Computed values

PET-OMat-S (machine-learned potential) gives MnSTe (F4̄3m, cubic) (remark: without LO-TO splitting) a top optical phonon of 427 cm-1.

hybrid DFT (HSE06) predicts that Zn₂Si₂As₃Sb (C2, monoclinic) has a mean electron mass of 0.16 m_e.

PET-OMat-S (machine-learned potential) predicts that Ga₃Mn₂ (P3̄m1, trigonal) (biaxially strained by -1.2% in the (0001) plane) has a volume of 15.2 Å³/atom.

RPA@r2SCAN predicts that SnAgPd₂ (P4/mmm, tetragonal) (remark: doubtful: it includes the strain energy of another functional's geometry) has an energy of formation of -0.40 eV/atom.

LAK gives SnAlFe (I4mm, tetragonal) (biaxially strained by +2.25% in the (001) plane) a density of states within about 0.2 eV of the Fermi level of 0.529 states/eV per atom, a mean Fermi velocity of 6.151 10⁵ m/s, a spin polarisation near the Fermi level of -23.81 % and a largest spin moment on one atom of 2.728 μB.

DFT (PBEsol) predicts that TcMnF₆ (Fm3̄m, cubic) (spin polarization neglected) has a volume of 14.0 Å³/atom.

PET-OMat-S (machine-learned potential) predicts that Pd6NiBi (P4/mmm) has a shear modulus (Hill average) of 34.60 GPa, a Young's modulus (Hill average) of 95.88 GPa, an elastic constant C11 of 170.7 GPa, an elastic constant C12 of 125.3 GPa, an elastic constant C13 of 125.8 GPa and an elastic constant C33 of 162.0 GPa.

DFT (PBEsol) predicts that Pt₃CuCo₄ (Cm, monoclinic) has a mean distance from the Cu site to its 13 nearest neighbours of 2.660 Å.

r2SCAN+D3(BJ) predicts that VTi₂S₂Se₄ (P3m1, trigonal) (same cell size and shape as Nb₂VS₂Se₄) has a net moment of 0.11 μB/atom.

DFT (PBEsol) gives RuMg₂H₆ (Fm3̄m, cubic) ([111] axis strained by +2%, remaining dimensions unchanged) an energy relative to the unstrained cell of 1.022 meV/atom and a uniaxial stress, positive in tension of 2.942 GPa.

DFT (r2SCAN) predicts that SnNi₂V (P2₁/m, monoclinic) has a mean distance from the Sn site to its 11 nearest neighbours of 2.737 Å.

vdW-DF2 gives Ni₇Co (I4/mmm, tetragonal) a density of states within about 0.2 eV of the Fermi level of 1.462 states/eV per atom, a spin polarisation near the Fermi level of -75.52 % and a largest spin moment on one atom of 1.627 μB.

EAM (force field) predicts that PdPt₇ (Fm3̄m, cubic) (biaxially strained by +2.25% in the (001) plane) has an energy relative to the unstrained cell of 9.781 meV/atom and a mean in-plane stress, positive in tension of 4.322 GPa.

hybrid DFT (HSE06) predicts that MoC (P6₃/mmc, hexagonal) (same cell size and shape as MoN) has a bulk modulus of 449 GPa.

r2SCAN+D3(BJ) predicts that Hf4TiS5Se5 (P3m1) has a volume of 23.2 Å³/atom.

DFT (r2SCAN) predicts that scheelite VScO₄ (-1.6% strain applied along the [110] axis) has an energy relative to the unstrained cell of 0.797 meV/atom and a uniaxial stress, positive in tension of -1.325 GPa.

GFN1-xTB (tight binding) predicts that Ir₈Nb (I4/mmm, tetragonal) has a bulk modulus of 202 GPa.

DFT (r2SCAN) gives Al₆Cu₂CoIr (P3m1, trigonal) a density of states within about 0.2 eV of the Fermi level of 0.232 states/eV per atom.

DFT (r2SCAN) predicts that PbWO₄ (P2₁3, cubic) (same cell size and shape as WSnO₄) has a mean electron mass of 3.03 m_e.

DFT (PBEsol) gives CrVO4-type VInO₄ (remark: doubtful) a hole mass (harmonic mean over directions) of 1.417 m_e.

EAM (force field) gives Pd₅Ti₃ (P4/mmm, tetragonal) (-1.2% strain applied along the [100] axis) an energy relative to the unstrained cell of 0.058 meV/atom and a uniaxial stress, positive in tension of -0.104 GPa.

RPA@r2SCAN gives ZrNiGe4 (P4/mmm) (remark: doubtful: it includes the strain energy of another functional's geometry) an energy of formation of -0.20 eV/atom.

DFT-LDA gives FeHfBa₂O₆ (Fm3̄m, cubic) a density of states within about 0.2 eV of the Fermi level of 0.387 states/eV per atom, a spin polarisation near the Fermi level of -99.55 % and a largest spin moment on one atom of 1.627 μB.

N12 gives GaNa₂H₅ (P4/mmm, tetragonal) an energy of formation of 0.13 eV/atom.